DFT results

At the LDA level, a (001) superlattice of rutile TiO2 and SnO2 (3 and 3 cation planes in turn, stress-free, space group Amm2, the ideal rutile cell's axes a ≤ b) (remark: the same calculation in PBEsol on the r2SCAN+rVV10 structure missed its lab check) shows an a-axis high-frequency permittivity ε<sub>∞</sub> of 5.59, a bb component of the electronic dielectric tensor of 5.59 and a cc component of the high-frequency dielectric tensor ε<sub>∞</sub> of 6.18.
At the r2SCAN+rVV10 level, LaLuO<sub>3</sub> in its perovskite form (Pnma, cell relaxed at zero pressure, pseudocubic frame with a ≤ b ≤ c) (remark: not checked against measurements; from finite fields, so perhaps 2-3% low) shows an a-axis high-frequency permittivity ε<sub>∞</sub> of 4.11, a bb component of the electronic dielectric tensor of 4.32 and a cc component of the high-frequency dielectric tensor ε<sub>∞</sub> of 4.32.
At the LDA level, rutile-phase TiO<sub>2</sub> containing 2 Al in place of Ti and 1 vacant O site per 16 formula units (lowest arrangement found, (110) film at 0% biaxial strain, space group Fmm2, the ideal rutile cell's axes a ≤ b) (remark: the same calculation in PBEsol on the r2SCAN+rVV10 structure missed its lab check; for one orientation of the dopants) shows an a-axis high-frequency permittivity ε<sub>∞</sub> of 6.27, a bb component of the electronic dielectric tensor of 6.27 and a cc component of the high-frequency dielectric tensor ε<sub>∞</sub> of 7.71.
According to PBEsol, rock-salt MgO ((111) film at 0% biaxial strain, space group Fm-3m, pseudocubic axes a ≤ b ≤ c) (remark: the same calculation in PBEsol on the r2SCAN+rVV10 structure missed its lab check) has an a-axis high-frequency permittivity ε<sub>∞</sub> of 3.17, a bb component of the electronic dielectric tensor of 3.17 and a cc component of the high-frequency dielectric tensor ε<sub>∞</sub> of 3.17.
According to PBEsol on r2SCAN+rVV10 geometries, rutile-phase TiO<sub>2</sub> containing 2 Y in place of Ti and 1 vacant O site per 8 formula units (lowest-energy ordering sampled, (110) thin film, biaxial misfit strain of 0%, Imm2 structure, undistorted rutile axes labeled so that a ≤ b) (remark: this method missed its lab check; for one orientation of the dopants) has an a-axis high-frequency permittivity ε<sub>∞</sub> of 5.34, a bb component of the electronic dielectric tensor of 5.34 and a cc component of the high-frequency dielectric tensor ε<sub>∞</sub> of 5.91.
At the PBEsol level, perovskite SrTiO3 with 6 Y for Sr and 6 Al for Ti in 8 formula units (one quasi-random cell, stress-free, space group Pm, pseudocubic axes a ≤ b ≤ c) (remark: the same calculation in PBEsol on the r2SCAN+rVV10 structure missed its lab check) shows an a-axis high-frequency permittivity ε<sub>∞</sub> of 4.62, a bb component of the electronic dielectric tensor of 4.68 and a cc component of the high-frequency dielectric tensor ε<sub>∞</sub> of 4.56.
According to LDA, rutile TiO2 with 2 La for Ti and 2 interstitial Li in 8 formula units (lowest arrangement found, stress-free, space group Ima2, the ideal rutile cell's axes a ≤ b) (remark: the same calculation in PBEsol on the r2SCAN+rVV10 structure missed its lab check) has an a-axis high-frequency permittivity ε<sub>∞</sub> of 5.29, a bb component of the electronic dielectric tensor of 5.29 and a cc component of the high-frequency dielectric tensor ε<sub>∞</sub> of 5.41.
At the r2SCAN+rVV10 level, NaTaO<sub>3</sub> in its perovskite form (Pnma, cell relaxed at zero pressure, pseudocubic frame with a ≤ b ≤ c) (remark: not checked against measurements; from finite fields, so perhaps 2-3% low) shows an a-axis high-frequency permittivity ε<sub>∞</sub> of 4.74, a bb component of the electronic dielectric tensor of 4.74 and a cc component of the high-frequency dielectric tensor ε<sub>∞</sub> of 4.71.
At the PBEsol on r2SCAN+rVV10 geometries level, rock-salt MgO with 1 Be for Mg in 16 formula units (stress-free, space group R3m, pseudocubic axes a ≤ b ≤ c) (remark: this method missed its lab check) shows an a-axis high-frequency permittivity ε<sub>∞</sub> of 3.18, a bb component of the electronic dielectric tensor of 3.18 and a cc component of the high-frequency dielectric tensor ε<sub>∞</sub> of 3.18.
At the PBEsol level, perovskite SrTiO3 with 1 Ba for Sr in 4 formula units ((111) film at +2% biaxial strain, space group Pm, pseudocubic axes a ≤ b ≤ c) (remark: the same calculation in PBEsol on the r2SCAN+rVV10 structure missed its lab check; for one orientation of the dopants) shows an a-axis high-frequency permittivity ε<sub>∞</sub> of 5.80, a bb component of the electronic dielectric tensor of 5.83 and a cc component of the high-frequency dielectric tensor ε<sub>∞</sub> of 5.83.
According to LDA, a coherent periodic TiO<sub>2</sub>/SnO<sub>2</sub> multilayer in the anatase structure with (001)-oriented layers (3/1 cation-plane stacking, zero stress, P-4m2, ideal anatase axes a ≤ b) (remark: the same calculation in PBEsol on the r2SCAN+rVV10 structure missed its lab check) has an a-axis high-frequency permittivity ε<sub>∞</sub> of 6.11, a bb component of the electronic dielectric tensor of 6.11 and a cc component of the high-frequency dielectric tensor ε<sub>∞</sub> of 5.59.
At the LDA level, an anatase cell of 16 TiO<sub>2</sub> units in which aluminum replaces 4 of the titanium atoms and 2 oxygen atoms are missing (minimum-energy configuration among those examined, no residual stress, sp. gr. P-1, anatase parent-cell axes (a ≤ b)) (remark: the same calculation in PBEsol on the r2SCAN+rVV10 structure missed its lab check; a lower form of the anatase cell exists) shows an a-axis high-frequency permittivity ε<sub>∞</sub> of 5.26, a bb component of the electronic dielectric tensor of 5.18 and a cc component of the high-frequency dielectric tensor ε<sub>∞</sub> of 5.24.
According to PBEsol, perovskite-type SrTiO<sub>3</sub> co-doped on the Ti sublattice with 1 Mg and 2 Ta per 8 formula units (minimum-energy configuration among those sampled, fully optimized, P1 symmetry, a ≤ b ≤ c in pseudocubic notation) (remark: the same calculation in PBEsol on the r2SCAN+rVV10 structure missed its lab check; its symmetry isn't settled) has an a-axis high-frequency permittivity ε<sub>∞</sub> of 5.53, a bb component of the electronic dielectric tensor of 5.53 and a cc component of the high-frequency dielectric tensor ε<sub>∞</sub> of 5.42.
At the LDA level, rutile-type TiO<sub>2</sub> ((100) film clamped to the lattice of RuO2, space group Pnn2, the ideal rutile cell's axes) (remark: the same calculation in PBEsol on the r2SCAN+rVV10 structure missed its lab check) shows an a-axis high-frequency permittivity ε<sub>∞</sub> of 7.64, a bb component of the electronic dielectric tensor of 7.44 and a cc component of the high-frequency dielectric tensor ε<sub>∞</sub> of 7.97.
At the PBEsol on r2SCAN+rVV10 geometries level, SrTiO<sub>3</sub> in the perovskite structure with 1 La and 1 Al substituting for Sr and Ti, respectively, per 4 f.u. (lowest arrangement found, (111) film at 0% biaxial strain, space group P1, pseudocubic axes a ≤ b ≤ c) (remark: this method missed its lab check; for one orientation of the dopants) shows an a-axis high-frequency permittivity ε<sub>∞</sub> of 5.65, a bb component of the electronic dielectric tensor of 5.77 and a cc component of the high-frequency dielectric tensor ε<sub>∞</sub> of 5.73.
At the PBEsol on r2SCAN+rVV10 geometries level, CaTiO<sub>3</sub> in the perovskite structure with 2 La and 2 Al substituting for Ca and Ti, respectively, per 8 f.u. (one special quasirandom structure, stress-free, space group P1, pseudo-cubic axes ordered a ≤ b ≤ c) (remark: this method missed its lab check) shows an a-axis high-frequency permittivity ε<sub>∞</sub> of 5.65, a bb component of the electronic dielectric tensor of 5.65 and a cc component of the high-frequency dielectric tensor ε<sub>∞</sub> of 5.74.
At the PBEsol level, MgO in the rock-salt structure with Be occupying 4 of the 16 Mg sites in the cell (single quasirandom P1 structure, (111) thin film at a biaxial misfit strain of +1%, pseudocubic lattice parameters a ≤ b ≤ c) (remark: the same calculation in PBEsol on the r2SCAN+rVV10 structure missed its lab check; for one orientation of the dopants) shows an a-axis high-frequency permittivity ε<sub>∞</sub> of 3.19, a bb component of the electronic dielectric tensor of 3.20 and a cc component of the high-frequency dielectric tensor ε<sub>∞</sub> of 3.19.
According to PBEsol, perovskite BaTiO3 with 2 interstitial H and 1 Ba vacancy in 8 formula units (lowest arrangement found, stress-free, space group P1, pseudocubic axes a ≤ b ≤ c) (remark: the same calculation in PBEsol on the r2SCAN+rVV10 structure missed its lab check) has an a-axis high-frequency permittivity ε<sub>∞</sub> of 5.95, a bb component of the electronic dielectric tensor of 5.53 and a cc component of the high-frequency dielectric tensor ε<sub>∞</sub> of 5.47.
At the PBEsol level, MgO in the rock-salt structure with Be occupying 3 of the 16 Mg sites in the cell (lowest-energy configuration found, zero stress, space group Cm, pseudocubic axes with a ≤ b ≤ c) (remark: the same calculation in PBEsol on the r2SCAN+rVV10 structure missed its lab check) shows an a-axis high-frequency permittivity ε<sub>∞</sub> of 3.18, a bb component of the electronic dielectric tensor of 3.18 and a cc component of the high-frequency dielectric tensor ε<sub>∞</sub> of 3.18.
According to PBEsol, perovskite-type SrTiO<sub>3</sub> co-doped on the Sr sublattice with 1 La and 1 Li per 4 formula units (lowest-energy configuration found, zero stress, space group Cm, pseudocubic axes with a ≤ b ≤ c) (remark: the same calculation in PBEsol on the r2SCAN+rVV10 structure missed its lab check) has an a-axis high-frequency permittivity ε<sub>∞</sub> of 5.96, a bb component of the electronic dielectric tensor of 5.79 and a cc component of the high-frequency dielectric tensor ε<sub>∞</sub> of 5.74.
According to LDA, rutile-phase TiO<sub>2</sub> doped substitutionally with 2 Al in place of Ti and interstitially with 2 H per 8 formula units (lowest-energy config. found, stress = 0, SG P1, ideal rutile axes, a ≤ b) (remark: the same calculation in PBEsol on the r2SCAN+rVV10 structure missed its lab check) has an a-axis high-frequency permittivity ε<sub>∞</sub> of 5.72, a bb component of the electronic dielectric tensor of 5.82 and a cc component of the high-frequency dielectric tensor ε<sub>∞</sub> of 6.77.
According to PBEsol, (Ga, Cl) co-doped anatase TiO<sub>2</sub> (1 Ga_Ti + 1 Cl_O in 8 f.u.) (lowest-energy configuration found, zero stress, space group P1, axes of the ideal anatase cell with a ≤ b) (remark: the same calculation in PBEsol on the r2SCAN+rVV10 structure missed its lab check) has an a-axis high-frequency permittivity ε<sub>∞</sub> of 5.91, a bb component of the electronic dielectric tensor of 5.21 and a cc component of the high-frequency dielectric tensor ε<sub>∞</sub> of 5.52.
According to PBEsol on r2SCAN+rVV10 geometries, (Pb, Ta) co-doped rutile TiO<sub>2</sub> with 1 Pb and 2 Ta on Ti sites in 8 formula units (lowest-energy configuration in the search, zero-stress geometry, symmetry Cm, a ≤ b along the parent rutile axes) (remark: this method missed its lab check) has an a-axis high-frequency permittivity ε<sub>∞</sub> of 5.77, a bb component of the electronic dielectric tensor of 5.77 and a cc component of the high-frequency dielectric tensor ε<sub>∞</sub> of 6.99.
According to LDA, Ruddlesden-Popper Ca2HfO4 (stress-free, space group Pbca, the ideal Ruddlesden-Popper cell's axes a ≤ b) (remark: the same calculation in PBEsol on the r2SCAN+rVV10 structure missed its lab check) has an a-axis high-frequency permittivity ε<sub>∞</sub> of 4.10, a bb component of the electronic dielectric tensor of 4.10 and a cc component of the high-frequency dielectric tensor ε<sub>∞</sub> of 4.02.
According to PBEsol on r2SCAN+rVV10 geometries, anatase-phase TiO<sub>2</sub> in which 1 La and 1 Sb replace Ti atoms in a cell of 8 formula units (lowest-energy configuration found, zero stress, space group P1, axes of the ideal anatase cell with a ≤ b) (remark: this method missed its lab check) has an a-axis high-frequency permittivity ε<sub>∞</sub> of 5.67, a bb component of the electronic dielectric tensor of 5.57 and a cc component of the high-frequency dielectric tensor ε<sub>∞</sub> of 5.25.
According to LDA, anatase TiO<sub>2</sub> with 1 Ti replaced by Ce in a supercell of 16 formula units (stress-free, space group C2, the ideal anatase cell's axes a ≤ b) (remark: the same calculation in PBEsol on the r2SCAN+rVV10 structure missed its lab check) has an a-axis high-frequency permittivity ε<sub>∞</sub> of 6.85, a bb component of the electronic dielectric tensor of 6.85 and a cc component of the high-frequency dielectric tensor ε<sub>∞</sub> of 6.25.
At the LDA level, a coherent, periodic multilayer of rock-salt-type MgO and BeO with layers parallel to (110) (5 and 1 cation planes in turn, stress-free, space group Pm, pseudocubic axes a ≤ b) (remark: the same calculation in PBEsol on the r2SCAN+rVV10 structure missed its lab check) shows an a-axis high-frequency permittivity ε<sub>∞</sub> of 3.11, a bb component of the electronic dielectric tensor of 3.11 and a cc component of the high-frequency dielectric tensor ε<sub>∞</sub> of 3.12.
At the PBEsol on r2SCAN+rVV10 geometries level, rutile-type GeO<sub>2</sub> (stress-free, space group P42/mnm, the ideal rutile cell's axes a ≤ b) (remark: this method missed its lab check) shows an a-axis high-frequency permittivity ε<sub>∞</sub> of 4.24, a bb component of the electronic dielectric tensor of 4.24 and a cc component of the high-frequency dielectric tensor ε<sub>∞</sub> of 4.55.
At the PBEsol level, CaTiO<sub>3</sub> in its perovskite form ((001) film at +3% biaxial strain, space group Pmn21, pseudocubic axes a ≤ b) (remark: the same calculation in PBEsol on the r2SCAN+rVV10 structure missed its lab check) shows an a-axis high-frequency permittivity ε<sub>∞</sub> of 5.51, a bb component of the electronic dielectric tensor of 5.51 and a cc component of the high-frequency dielectric tensor ε<sub>∞</sub> of 5.93.
According to PBEsol, MgO in the rock-salt structure with Be occupying 2 of the 16 Mg sites in the cell (a single stress-free quasirandom cell with Cm symmetry, pseudocubic lattice constants a ≤ b ≤ c) (remark: the same calculation in PBEsol on the r2SCAN+rVV10 structure missed its lab check) has an a-axis high-frequency permittivity ε<sub>∞</sub> of 3.20, a bb component of the electronic dielectric tensor of 3.20 and a cc component of the high-frequency dielectric tensor ε<sub>∞</sub> of 3.22.
According to PBEsol, rutile TiO2 with 1 Hf for Ti in 8 formula units ((101) film clamped to the lattice of RuO2, space group P-1, the ideal rutile cell's axes) (remark: the same calculation in PBEsol on the r2SCAN+rVV10 structure missed its lab check; for one orientation of the dopants) has an a-axis high-frequency permittivity ε<sub>∞</sub> of 7.05, a bb component of the electronic dielectric tensor of 6.80 and a cc component of the high-frequency dielectric tensor ε<sub>∞</sub> of 8.07.
At the PBEsol level, rutile TiO2 ((001) film at -3% biaxial strain, space group P42/mnm, the ideal rutile cell's axes a ≤ b) (remark: the same calculation in PBEsol on the r2SCAN+rVV10 structure missed its lab check) shows an a-axis high-frequency permittivity ε<sub>∞</sub> of 7.65, a bb component of the electronic dielectric tensor of 7.65 and a cc component of the high-frequency dielectric tensor ε<sub>∞</sub> of 8.65.